Calculated properties

beta-Ba2TiO4(010) surface
functional: DFT (r2SCAN)
VBM depth below vacuum: 4.54 eV

NbZn2Ga in No. 123
functional: revTPSS
crystal density: 8.29 g/cm^3
total density of states (TDOS) at EF: 0.21 per eV per atom

NbAg2 in No. 67
functional: DFT (r2SCAN)
formation energy per atom: 0.06 eV per atom

SnO(SO4) in No. 15
functional: DFT (r2SCAN)
cell volume per atom: 13.2 A^3/atom

RbSiF5 in No. 19
functional: r2SCAN+rVV10
magnetization M: 0.00 Bohr magnetons per atom

Ta9Hg3N4 in P-31m
functional: DFT (r2SCAN)
cell volume per atom: 15.0 A^3/atom

RbCu9ZnMnSb4S13 in C2
functional: hybrid DFT (HSE06)
cell volume per atom: 21.0 A^3/atom

Ca2Be2As2S in No. 166
functional: r2SCAN+rVV10
magnetization M: 0.00 Bohr magnetons per atom

CoVTe2 in No. 164
functional: DFT (r2SCAN)
maximum magnetic moment on an individual atom: 2.40 μ_B
saturation magnetization: 0.57 T
magnitude of the spin polarization at the Fermi level: 92 %
energy of the lowest non-ferromagnetic order relative to the ferromagnetic state: 11 meV per magnetic atom

HgSn2Ge12As2 in No. 164
functional: r2SCAN+rVV10
formation energy per atom: 0.01 eV per atom

Ca2MgPd13Si2(116) surface in No. 107
functional: DFT (r2SCAN)
surface energy γ: 1.45 J/m^2

SrBePH in No. 156
functional: HSE06 with spin-orbit coupling where it matters, averaged at 300 K, over all directions
direction-averaged hole mass from HSE06: 0.69 m_e

Li2GdSiO3N in Cm
functional: r2SCAN+U ΔSCF, scaled to measurement
estimated lowest 4f→5d absorption energy of Ce³⁺: 3.13 eV

ScHf6TaGe16(011) surface in No. 35
functional: DFT (r2SCAN)
adsorption energy of the undissociated H2 molecule with the r²SCAN meta-GGA: -0.10 eV

TaReO6 in No. 7
functional: DFT (r2SCAN)
formation energy per atom: -2.23 eV per atom

Cd2BeTe3 in No. 14
functional: r2SCAN+rVV10
shear modulus: 16 GPa
Young's modulus E: 41 GPa

Ba16Ga6O in No. 5
functional: DFT (r2SCAN)
cell volume per atom: 42.4 A^3/atom

Ba3NiCu2(041) surface in No. 63, treated as non-magnetic
functional: DFT (r2SCAN)
work function Φ: 2.35 eV

LiTaTe2 in No. 194
functional: r2SCAN+rVV10
cell volume per atom: 22.4 A^3/atom

Cu3PSe2S2 in No. 42
functional: DFT (r2SCAN)
bulk modulus B0: 79 GPa

Ag15AuGa8B8O32 in I-4
functional: r2SCANh
calculated band-gap energy (incl. SOC): 1.19 eV
crystal density: 6.89 g/cm^3
decomposition energy ΔEd (compound minus competing phases): 92 meV per atom

Al7Ta16NbO48 in No. 65
functional: hybrid DFT (HSE06)
calculated energy gap: 1.13 eV

Li3Cu(C6H4O3N)4·4H2O in No. 1
functional: r2SCAN+D4
bulk modulus B0: 20 GPa

CaPd4Al(30-31) surface in No. 191
functional: DFT (r2SCAN)
surface energy γ: 1.35 J/m^2